Computed values

Q: What does HSE06 on r²SCAN geometries give for an O atom (bonded to 1 In, 1 Ga and 1 Zn; 2.87 Å from the defect) at an O vacancy (charge 0; the missing O was bonded to 1 Ga and 2 Zn; nearest metals Ga at 1.5 Å, Zn at 1.5 Å, Zn at 2.2 Å, Ga at 3.2 Å and Ga at 3.6 Å) in amorphous InGaZnO4 (remark: such values missed their lab check; a learned potential made the glass)?
A: The ¹⁷O QCC (C_Q) is 5.44 MHz.